crystal, symmetry, case, method, remark, result
AlB2-type MnB2, P6/mmm, "Pd_Mn center, on 1 of 8 sublattice sites", r2SCAN+rVV10, not the ground state, electronic density of states near the Fermi level (within about 0.4 eV) 0.383 states/eV per atom; spin polarisation near the Fermi level 55.50 %; total spin magnetic moment of the cell 20.95 μ_B; largest on-site spin moment 3.145 μ_B
CuPd2Mg6, P-3m1, "Fe_Cu center, on 1 of 4 sublattice sites", DFT-PBEsol, -, electronic density of states near the Fermi level (within about 0.4 eV) 0.421 states/eV per atom; spin polarisation near the Fermi level -18.07 %; total spin magnetic moment of the cell 2.188 μ_B; largest on-site spin moment 2.381 μ_B
TaO, Pm-3m, -, DFT (r2SCAN), -, electronic density of states near the Fermi level (within about 0.4 eV) 0.277 states/eV per atom
HfZr4N5, I4/mmm, -, hybrid DFT (HSE06), -, electronic density of states near the Fermi level (within about 0.4 eV) 0.269 states/eV per atom
Mo2CrRuN4, P3m1, "neutral Ru vacancy, 32-atom cell", DFT (r2SCAN), -, electronic density of states near the Fermi level (within about 0.4 eV) 0.487 states/eV per atom
GeSiC, Cm, "P_C center (site 1 of 2), on 1 of 12 sublattice sites", r2SCAN+D3(BJ)-ATM, -, electronic density of states near the Fermi level (within about 0.4 eV) 0.119 states/eV per atom
Ru5NiAl6, P4/mmm, "Au substituting for Ru (site 2 of 3), 1 in 20", hybrid DFT (HSE06), -, electronic density of states near the Fermi level (within about 0.4 eV) 0.406 states/eV per atom
Mn3Cu9La2As7, P-6, "Gd_La center (18-fold site), on 1 of 4 sublattice sites", DFT-PBEsol, not the ground state, electronic density of states near the Fermi level (within about 0.4 eV) 0.498 states/eV per atom; spin polarisation near the Fermi level -30.24 %; total spin magnetic moment of the cell 30.15 μ_B; largest on-site spin moment 6.986 μ_B
SnSTe, I4_1md, -, r2SCAN-L, -, electronic density of states near the Fermi level (within about 0.4 eV) 0.330 states/eV per atom
BiRhS2, R-3m, "Mn_Rh center, x_Mn = 25%", PBEsol+SOC, -, electronic density of states near the Fermi level (within about 0.4 eV) 0.339 states/eV per atom; largest on-site spin moment 3.345 μ_B; maximum absolute local orbital moment 0.004 μ_B
CoAl15Pd8, F-43m, -, vdW-DF, -, electronic density of states near the Fermi level (within about 0.4 eV) 0.474 states/eV per atom; spin polarisation near the Fermi level -16.98 %; largest on-site spin moment 1.354 μ_B
TaVMn2Co4, P4/mmm, -, DFT (r2SCAN), -, electronic density of states near the Fermi level (within about 0.4 eV) 0.497 states/eV per atom; spin polarisation near the Fermi level 73.62 %; largest on-site spin moment 3.570 μ_B; formation energy referenced to the Fm-3m phases of TaMnCo2 and VMnCo2 6.398 meV per atom
V2NiAu, P4/mmm, "neutral V-on-Au antisite, 32-atom cell", DFT (r2SCAN), -, electronic density of states near the Fermi level (within about 0.4 eV) 1.034 states/eV per atom
Zn3IrHf4, Pmmm, "neutral N_i center, supercell of 32 atoms", optB88-vdW, -, electronic density of states near the Fermi level (within about 0.4 eV) 0.527 states/eV per atom
Ni3Pt4CoSi4, Pm, -, OFR2, -, electronic density of states near the Fermi level (within about 0.4 eV) 0.313 states/eV per atom
Ti5Ge2Bi, Fmmm, "As_Ge center, on 1 of 8 sublattice sites", DFT-PBEsol, -, electronic density of states near the Fermi level (within about 0.4 eV) 0.984 states/eV per atom